Computed values

Within HSE06, a neutral Ir-on-Y antisite in CaYIr4 (F-43m) (24-atom cell, from the pure elements) (remark: doubtful: it includes the strain energy of another functional's geometry) is found to have a formation enthalpy of 4.54 eV.
Within rev-vdW-DF2, a neutral Sn vacancy (site 2 of 2) in TiSn2PtSe8 (P1) (24-atom cell, from the pure elements) (remark: doubtful: it includes the strain energy of another functional's geometry) is found to have a formation enthalpy of 2.09 eV.
Within PBEsol, a neutral Cu interstitial defect (Cu_i) in LaAuO3 (P2_1/m) (pure-element reservoirs, 30-atom supercell) is found to have a formation enthalpy of 2.02 eV.
Within r2SCAN, neutral Pt on the Zn site (Pt_Zn) in Mg5Pt4Zn4 (P-1) (pure-element reservoirs, 26-atom supercell) is found to have a formation enthalpy of -0.37 eV.